DFT results

## Al2Ni3Ti (space group P-3m1, no. 164)
r2SCAN results
bulk modulus: 179 GPa

## ordered Hf0.75Zr0.25N (space group R-3m, no. 166)
r2SCAN results
density: 12.11 g/cm³
energy above competing phases: 43 meV/atom
cohesive energy: 7.39 eV/atom
states at Fermi level: 0.29 per eV per atom

## ZnPdSr (space group Pnma, no. 62)
r2SCAN results
formation energy: -0.57 eV/atom

## La3U2O10 (space group Cm)
r2SCAN+U results
remark: the crystal is unstable
energy to give off O2: 2.29 eV per molecule

## Hf3CoGe3 (space group C2/m), (10-1) surface, no spin
r2SCAN results
surface energy: 1.82 J/m2

## La4BaO6 (space group Cmcm, no. 63)
r2SCAN results
bulk modulus: 107 GPa

## 312 MAX phase Ti3GeC2
PBEsol results
volume: 12.0 Å³/atom

## DySbTe3 (space group P2/m, no. 10)
rev-vdW-DF2 results
volume: 33.6 Å³/atom